the study of doping limits (r2SCAN, against HSE06's band edges) gives double perovskite TaLa2NaO6 a n-type doping limit below the conduction-band bottom of 1.07 eV, a p-type doping limit above the valence-band top of 1.62 eV and a lower doping limit of 1.07 eV. HSE06 predicts that ThCu2K2Te4 [C2/m, no. 12] has a computed band gap of 1.0 eV.